Computed values

F-43m InAs containing 2.8×10²⁰ cm⁻³ of Sn_In defects (1.56% of In sites), neutral dopants in a periodic supercell, lattice constants fixed at the undoped r2SCAN+rVV10 values, without SOC by TASK on r²SCAN geometries (remark: not checked against measurements) -> no. of mobile electrons per dopant atom 1
Si(111), with one H on each top Si atom, etch step (*Si)Ge(OH)3 + HF(g) → *SiH + GeF(OH)3(g) (HF breaking the last Ge-Si back bond), 1.15 nm² cell by r²SCAN+rVV10 -> ΔZPE‡ (relative to the adsorbed state) -0.12 eV, ZPE correction to the transition-state energy relative to the separated reactants -0.03 eV, ZPE correction to the reactant adsorption energy 0.1 eV, change in zero-point energy from isolated reactants to isolated products -0.01 eV
gas-phase reaction e + AsH₂(NCO) → NCO⁺ + AsH₂ + 2e by r²SCAN-D4//ωB97X-D3(BJ) (remark: not checked against measurements) -> E_th (thermochemical, 0 K) 14.77 eV
isolated neutral As–W atom pair, energies in the center-of-mass system, collision at zero impact parameter, lowest state found by scalar-relativistic LDA (remark: not checked against measurements) -> r_min(E = 300 eV) 0.896 Å, r_min(E = 1000 eV) 0.667 Å, r_min(E = 3000 eV) 0.4937 Å
TiF₂(NH₂) + F channel of gas-phase TiF₃(NH₂) dissociation by PBE0-D3(BJ)//ωB97X-D3(BJ) (remark: not checked against measurements) -> bond cleavage energy at 0 K 5.64 eV
reaction AlH(N(CH3)2)2* → Al(N(CH3)2)2* + H* on Al-terminated Al3Ti(110) by RPBE//rev-vdW-DF2 -> activation energy (E_a) relative to the adsorbed reactant state 0.43 eV, E_TS relative to the gas-phase reactant -1.08 eV
gas-phase dissociative ionization e⁻ + c-C4H6F2 → C4H5F2⁺ (SMILES FC1(F)[CH]CC1) (rearranged) + H + 2 e⁻, parent molecule: 1,1-difluorocyclobutane by r²SCAN-D4//ωB97X-D3(BJ) -> E_th (thermochemical, 0 K) 11.12 eV
one Ag atom on free-standing monolayer 1T-HfSe2 with two Se vacancies, one in each face and as close as they can be by rev-vdW-DF2 on r²SCAN+rVV10 geometries (remark: the same calculation in r2SCAN+rVV10 missed its lab check; the empty opening is metastable) -> −ΔE_ads at the most stable site, relative to the free atom 3.04 eV, transition-state energy for penetration relative to the free atom -2.04 eV, energy of the lowest-energy site referenced to the adatom on the pristine sheet -1.73 eV, transition-state energy for passing through the sheet, relative to an adatom on the pristine sheet -0.73 eV
HfO₂ in the tetragonal P42/nmc structure with Sc replacing 6.25% of the cations, charge-balanced by vacancies on 1.56% of the O sites, fully relaxed, single Hf₃₀Sc₂O₆₃ SQS by r²SCAN+rVV10 -> effective coordination of Sc atoms 6.3, mean interatomic distance from Sc to its bonded neighbors 2.162 Å, effective coordination of Hf atoms 6.7, mean interatomic distance from Hf to its bonded neighbors 2.140 Å, effective coordination of O atoms 3.4, mean interatomic distance from O to its bonded neighbors 2.141 Å
hafnium-doped wurtzite AlN (6.25% of the cation sites) with 2.08% compensating cation vacancies, (0001) film, biaxial strain ε = +3%, one quasi-random cation arrangement in an Al₄₄Hf₃N₄₈ cell by r²SCAN+rVV10 (remark: this method missed its lab check) -> ion-clamped dielectric constant perpendicular to c 4.47, ε∞ (E ∥ c) 4.64
aluminum (Al) (Fm3̄m, No. 225), unsupported Ø 2.35 nm nanowire with [100] axial orientation, made, 109 atoms per unit cell, T = 300 K, transport along the wire axis by r2SCAN meta-GGA (remark: not checked against measurements; the k-mesh may miscount a channel) -> G_ball 60.1 G₀, Sharvin conductance per unit cross section G_Sh/A 1.07 ×10¹⁵ S/m², Sharvin conductance per unit area relative to the bulk value 0.728, bulk-normalized conductivity (CRTA, same τ as bulk) 0.557
O vacancy in amorphous In–Ga–Zn–O with a cation ratio In:Ga:Zn of 3:2:1, 174-atom model no. 5 by DD-PBE0 + transition-state theory with r²SCAN prefactors (remark: a learned potential made the glass; not checked against measurements) -> log10 diffusion coefficient (cm²/s) of the defect with charge +2 at T = 100 °C -19.0, log10 diffusion coefficient (cm²/s) of the defect with charge +2 at T = 200 °C -15.3, log10 diffusion coefficient (cm²/s) of the defect with charge +2 at T = 300 °C -12.8, log10 diffusion coefficient (cm²/s) of the defect with charge +2 at T = 400 °C -11.1